| compound | symmetry | theory | largest sphere-integrated spin magnetic moment [μ_B] |
|---|---|---|---|
| Cr₃O₂₄P₆Ti₄ | P-1 | r2SCAN+U | 3.18 |
| Cr₂NpRb₂S₆ | C2/m | DFT (r2SCAN) | 3.05 |